First-principles data

crystal; symmetry; case; theory; remark; result
interstitial hydrogen in amorphous indium silicon oxide (In:Si = 5:1); -; E_F at the CBM, referenced to ½H2; HSE06; "a learned potential made the glass; not checked against measurements"; "standard deviation over samples of the formation energy at the most stable site (charge +1) 0.15 eV; standard deviation over samples of the formation energy at the most stable site (charge -1, counting only the hydride at -1) 0.34 eV"
gas-phase silylation Ir(EtCp)(CO)2 + SiH4 → Ir(SiH3)(CO)2 + EtCpH; -; EtCpH: 1-ethylcyclopentadiene; transition-state theory with Eckart tunneling on PBE0-D3(BJ)//ωB97X-D3(BJ); not checked against measurements; "log10 of the rate constant in cm³ molecule⁻¹ s⁻¹ (100 °C, high-pressure limit) -29.6; log10 of the rate constant in cm³ molecule⁻¹ s⁻¹ (200 °C, high-pressure limit) -26.3; log10 of the rate constant in cm³ molecule⁻¹ s⁻¹ (300 °C, high-pressure limit) -24.1; log10 of the rate constant in cm³ molecule⁻¹ s⁻¹ (400 °C, high-pressure limit) -22.5"
ordered Hf0.5Zr0.5O2; Pc; W_Hf-V_O, polar orthorhombic phase, Hf and Zr in alternate (001) planes, charge +1, spin 1/2, on the O site with 2 Hf and 2 Zr at a mean 2.19 Å, about C1 symmetry, nucleus: Zr with 6 O at 2.03 to 2.34 Å, 3.35 Å from the atom with the most spin; DD-PBE0 on HSE06 geometries; "hardly checked against measurements for such a metal; the isotropic part is numerically unsure by about 3 MHz; the isotropic part lacks core polarization"; isotropic ⁹¹Zr hyperfine coupling a 6.53 MHz
La2O3(0001) (hexagonal, hydroxylated, 10.0 OH/nm²); -; "band of the antisymmetric La-O stretch of O bonded to three La and Mo (mixed with the bend of OH bonded to three La; skeletal bend at Mo bonded to Cl and four O; one mode per cell) at the reacting site after the step O-H* + MoO2Cl2 → O-MoO2Cl* + HCl, cell area 1.2 nm²"; r2SCAN+rVV10; "such values missed their lab check in r2SCAN+rVV10; one of several forms of this termination; the product may have lower forms; less sure, as it couples to atoms that were held"; harmonic wavenumber 456 cm-1
hydroxylated α-cristobalite SiO2(101) (single silanols, 4.9 OH/nm²); -; gain peak (mostly the antisymmetric C-H stretch of CH2 bonded to C and O) in the infrared difference spectrum (after less before, reacting groups only, field normal to the surface, 20 cm-1 line width) of the step O-H* + Hf(OEt)4 → O-Hf(OEt)3* + EtOH, cell area 1.6 nm²; r2SCAN+rVV10; "such values missed their lab check in r2SCAN+rVV10; the product may have lower forms"; harmonic wavenumber 3020 cm-1
CH3CHCHC(CH3)O* → CH3CCHC(CH3)O* + H* on η2-CuAl(001) (Al/Cu-terminated, axis convention b < c < a); -; -; harmonic transition-state theory on RPBE//rev-vdW-DF2; -; "log10 of the forward rate constant in s⁻¹ (200 °C) 1.1; log10 of the forward rate constant in s⁻¹ (300 °C) 3.4; log10 of the forward rate constant in s⁻¹ (400 °C) 4.9; log10 of the backward rate constant in s⁻¹ (300 °C, per site at unit coverages) 10.6; log10 of the reaction probability per collision from the gas (300 °C) -2.1"
TiSi; Pnma; Ta migration by the vacancy mechanism, on Ti's site, paired with a vacancy of Ti, axes b < c < a; optB86b-vdW on r2SCAN geometries; the same calculation in r2SCAN missed its lab check; activation energy of diffusion at a fixed vacancy concentration 3.76 eV
single W adatom on the Mo(110) surface whose outermost layer is one-quarter Ti; -; -; RPBE; "the same calculation in r2SCAN+rVV10 missed its lab check on metal adatoms; the added element's arrangement is assumed"; adsorption energy from the free atom (negative if bound) -6.091 eV
C; Fd-3m; Pd_C, energetically preferred configuration in each charge state; r2SCAN; -; isotropic principal value of the elastic dipole (positive if it expands the crystal) (charge -1, Fermi level at the valence band top) 38.6 eV
rutile GeO2; -; Ir_Ge, charge +1, spin 1, about D2h symmetry, nucleus: O with 3 Ge at 1.88 to 1.92 Å, 3.46 Å from the atom with the most spin, mean of 4 alike; HSE06; -; "principal ¹⁷O hyperfine value (smallest in size) -1.04 MHz; principal ¹⁷O hyperfine value (middle in size) -1.70 MHz; principal ¹⁷O hyperfine value (largest in size) -2.80 MHz; core-polarization part of the isotropic ¹⁷O hyperfine coupling 0.30 MHz"
entrance complex for the Ti(CH3)Cl2 + SiH3Cl abstraction channel of the gas-phase Ti(CH3)Cl3 + SiH3 reaction; -; doublet spin state; ωB97X-D3(BJ); -; "entropy at 298 K and 1 bar relative to the separated reactants -137.6 J/(mol K); Ti-Si distance (additional bond between the two reactants) 2.91 Å; Ti-Si Mayer bond order (additional bond between the two reactants) 0.33; total Hirshfeld charge on the first reactant's atoms -0.06 e; net spin population on the first reactant's atoms 0.36"
the gas-phase protolysis Si(CH3)2(N(CH3)2)(NH2) + NH3 → Si(CH3)(N(CH3)2)(NH2)2 + CH4; -; -; transition-state theory with Eckart tunneling on ωB97M-V//ωB97X-D3(BJ); this method missed its lab check on rates; "log10 of the reaction probability per collision (100 °C, high-pressure limit) -32.6; log10 of the reaction probability per collision (200 °C, high-pressure limit) -26.9; log10 of the reaction probability per collision (300 °C, high-pressure limit) -23.1; log10 of the reaction probability per collision (400 °C, high-pressure limit) -20.4"